DFT results

Ni5AgIn9 [P31m], +2% biaxial strain parallel to (0001), zero out-of-plane strain by HSE06 → computed band gap 0.00 eV
Al3In3P2As3Sb [Pmm2] by MS2 → computed band gap 1.00 eV